Computed values

Compound	Space group	Functional	Interband contribution to ε2 at 0.5 eV	Interband contribution to ε2 at 0.75 eV	Interband contribution to ε2 at 1 eV	Interband contribution to ε2 at 1.25 eV	Interband contribution to ε2 at 1.5 eV	Interband contribution to ε2 at 2 eV
tetragonal TiV₄Mo₃	#123	r2SCAN	72	53	37	30	25	27